Computed values

According to PET-MAD-S 1.6 (machine-learned potential), Ga1 N3 Sc2 (Cmcm) (Cmcm ordered phase, 67% dissimilar pairs) has a configurational energy (Amm2 ordering taken as zero) of -7.646 meV per atom. According to r²SCAN, Cd1 Hg3 S2 Se1 Te1 (Imm2) (Imm2 ordered phase, 50% dissimilar pairs) has a configurational energy (Amm2 ordering taken as zero) of -7.229 meV per atom.